DFT results

DFT-r2SCAN gives Ca$_{3}$Au$_{2}$Si$_{4}$ (#12) a DOS at E$_{F}$ of 0.36 per eV per atom.